Computed values

We ran r2SCAN shifted to the HSE06 gap on MgAmSi2O6 in C2/c and found that its principal refractive index at 589 nm (axis inclined 27° to c) is 1.85, its refractive index n along [010] at λ = 589 nm is 1.85 and its refractive index at 589 nm for light polarized at 42° to a is 1.88. We ran r2SCAN shifted to the HSE06 gap+SOC on RaPbCl4 in P4/mmm and found that its refractive index perpendicular to the c axis at 589 nm is 1.96 and its refractive index nc at 589 nm is 1.95.